an extra Mo atom in hydrogenated amorphous silicon carbonitride (SiCN:H) with 39% H, charge 0, mean over cells
functional: r2SCAN
remark: the glass is a bond-switching model; an electronic state is unsure; a saddle is unconfirmed; charge or spin leaves the guest in some cells
Q<sub>Bader</sub>(Mo) at the saddle point of the migration path: 0.91 e
total magnetic moment at the transition state of migration: 2 μ_B
d<sub>min</sub>(Mo–X), X = any atom, migration saddle point: 1.67 angstrom
transition-state strain energy of the glass matrix for migration: 8.51 eV

bare Mo(110), surface Mo atom (bonded to 10 Mo, and to Mg of the adsorbate; 0.1 Å below the adsorbate-free surface's top heavy atom; one of 2 alike) beside intact adsorbed MgCp2, coverage 0.89 per nm²
functional: r2SCAN on r2SCAN+rVV10 geometries
remark: partly dissociated, with a bond stretched by over 18%
ground-state QTAIM charge of Mo: -0.27 e
final-state Bader charge of Mo, including the core-hole charge: -0.71 e

bare W(110) surface, Mo atom (in ClMoO2; bonded to 2 O and Cl, and to W of the surface) of the adsorbed product of the step MoO2Cl2 → MoO2Cl* + Cl*, coverage 0.88 per nm²
functional: r2SCAN on r2SCAN+rVV10 geometries
remark: the product may have lower forms
ground-state QTAIM charge of Mo: 1.30 e
final-state Bader charge of Mo, including the core-hole charge: 0.89 e
Bader electrons gained by the adsorbate upon core-hole creation (overestimates the charge transfer): 1.24

one Mo atom on free-standing graphene with a divacancy whose 4 rim atoms each carry one H, where it lands
functional: r2SCAN+rVV10
electrons lost by Mo according to Bader charge analysis: 0.38 e
Hirshfeld spin moment of Mo: 5.09 μ_B
total spin moment of the cell: 6 μ_B
shortest Mo-C distance: 2.30 angstrom

TaN in P-6m2, Mo hopping between interstitial positions
functional: r2SCAN
Bader atomic charge of molybdenum in the transition-state configuration: 0.13 e
μ(Mo) at the transition state: 0.0 μ_B
transition-state relaxation volume: 25.1 Å^3
shortest Mo-N interatomic distance at the saddle point: 1.99 angstrom
shortest Mo-Ta interatomic distance at the saddle point: 2.11 angstrom

2H-MoS<sub>2</sub>, N incorporated on the S sublattice next to F incorporated on the S sublattice, 2H polytype, at the measured lattice, charge 0, atom: Mo with 1 N at 1.98 Å, 1 F at 2.27 Å and 4 S at 2.39 to 2.40 Å, 2.0 Å from the defect
functional: r2SCAN
Mo Bader charge q (ground state): 1.47 e
shift in the QTAIM atomic charge of Mo from its value in the defect-free crystal: 0.21 e

NbC in Fm-3m, Mo hopping between interstitial positions
functional: r2SCAN
Bader atomic charge of molybdenum in the transition-state configuration: 0.76 e
μ(Mo) at the transition state: 0.0 μ_B
transition-state relaxation volume: 24.6 Å^3
shortest Mo-C interatomic distance at the saddle point: 1.95 angstrom
shortest Mo-Nb interatomic distance at the saddle point: 2.15 angstrom

an extra Mo atom in amorphous Ta2O5, charge +4, mean over cells' lowest sites
functional: r2SCAN
remark: a learned potential made the glass
electrons lost by Mo according to Bader charge analysis: 2.37 e
total spin moment of the cell: 2 μ_B

amorphous Al<sub>2</sub>O<sub>3</sub> film with Mo(110) top and bottom electrodes and 6.2 × 10¹⁴ cm⁻² of extra oxygen, Mo atom (bonded to 3 O at 2.09 to 2.14 Å and 4 Mo at 2.72 to 3.20 Å; in the electrode's outer plane) in a stack
functional: r2SCAN
remark: one small model of the interface; the stack has a lower, rebuilt form
ground-state QTAIM charge of Mo: 0.73 e

Nb in Im-3m, Mo replacing Nb at the coherent twin interface with (112) twin plane, after sliding sideways from the ideal structure
functional: r2SCAN
Bader charge on Mo at the site closest to the fault plane: -0.72 e
shortest interatomic distance from Mo at the site adjacent to the fault plane (closest site): 2.771 angstrom
Bader charge of Mo far from the fault: -0.75 e
nearest-neighbor distance of Mo far from the fault: 2.81 angstrom
relaxation volume far from the fault: -2.8 Å^3

one Mo atom on free-standing monolayer 1T-SnS2 with one S vacancy in the upper face, where it lands from below
functional: r2SCAN+rVV10
electrons lost by Mo according to Bader charge analysis: 1.12 e
Hirshfeld spin moment of Mo: 1.58 μ_B
total spin moment of the cell: 2 μ_B
shortest Mo-S distance: 2.28 angstrom
shortest Mo-Sn distance: 2.68 angstrom

α-cristobalite SiO<sub>2</sub> (101) with silanol number α<sub>OH</sub> = 4.9 nm⁻² (single silanols), Mo atom (in C8H19MoN2; bonded to H and 2 N, and to O of the surface) of the adsorbed product of the step O-Mo(NtBu)2(NMe2)* → O-MoH(NtBu)2* + MeN=CH2 (earlier: Mo(NtBu)2(NMe2)2 binds at O-H and loses NMe2 as HNMe2), coverage 0.61 per nm²
functional: r2SCAN on r2SCAN+rVV10 geometries
remark: the product may have lower forms
ground-state QTAIM charge of Mo: 2.15 e
final-state Bader charge of Mo, including the core-hole charge: 1.81 e
Bader electrons gained by the adsorbate upon core-hole creation (overestimates the charge transfer): 0.25